DFT results

Formula	Symmetry	Case	Functional	Remark	Result
ψ-Au3In2	-	-	PET-OMat-S (machine-learned potential)	-	atomic volume 22.0 Å^3/atom
W6CoPtNi4	No. 38	-	LDA	-	mean density of states in a window of roughly ±0.4 eV centred on EF 0.794 states/eV per atom
HfFe4Al8	I4/mmm	at 10 GPa	PBEsol	-	net spin moment 0.33 μ_B/atom
CaMn2P2	No. 139	-	LDA	-	net spin moment 0.36 μ_B/atom
MoTaS4	No. 187	uniaxial strain ε = -1.5% along [0001]	LDA (VWN)	-	mean density of states in a window of roughly ±0.2 eV centred on EF 0.410 states/eV per atom
Pt2Sn3	No. 11	ε_biax = -1.5% in the (010) plane	CHGNet 0.3.0 (machine-learned potential)	-	E(ε) − E(0) 0.722 meV/atom; direction-averaged in-plane stress σip (positive for tension) -0.351 GPa
NaLi2LuP2	No. 164	-	PBEsol	-	εs 30.1
TaMo2S3Se3	No. 8	-	PET-MAD-S 1.6 (machine-learned potential)	doubtful: it includes the strain energy of another functional's geometry	enthalpy of formation -0.85 eV atom⁻¹
Tl2LiAlH6	No. 225	-	LDA	-	theoretical minimum direct energy gap 1.116 eV
InAl2P2Sb	Cm	-	vdW-DF-cx	doubtful	effective mass of electrons 0.35 m_0
IrMo4Al5	P4/mmm	-	PET-OMat-S (machine-learned potential)	-	enthalpy of formation -0.20 eV atom⁻¹
SiSe2 (silicon diselenide)	No. 72	under an applied pressure of 6 GPa	PBEsol+D3(BJ)	-	median energy of optical transitions 5.431 eV